Computed values

When V6MnRh [Amm2] is calculated with r²SCAN, the EFG V_zz (Mn) is -2.30 ×10²¹ V/m², the EFG asymmetry parameter η at the Mn site is 0.11, the magnitude of e²qQ/h at the Mn site is 18.4 MHz, the frequency of the uppermost Mn NQR line is 5.50 MHz, the EFG V_zz (Rh) is 1.44 ×10²¹ V/m² and the EFG asymmetry parameter η at the Rh site is 0.88.
When KNiPaS3 [Cmcm] is calculated with r²SCAN, the EFG V_zz (K) is -0.92 ×10²¹ V/m², the EFG asymmetry parameter η at the K site is 0.10, the magnitude of e²qQ/h at the K site is 1.34 MHz, the frequency of the uppermost K NQR line is 0.671 MHz, the EFG V_zz (Ni) is 1.98 ×10²¹ V/m² and the EFG asymmetry parameter η at the Ni site is 0.15.